First-principles data

hexagonal Au$_{3}$Ag$_{2}$In [P$\bar{6}$m2, #187] (+0.75% [11$\bar{2}$0]/[0001] shear strain) was studied in DFT (r2SCAN), where its calculated band-gap energy equals 0.00 eV. CsRbCdZrO4 [I-4] was studied in DFT (LDA), where its calculated band-gap energy equals 2.80 eV.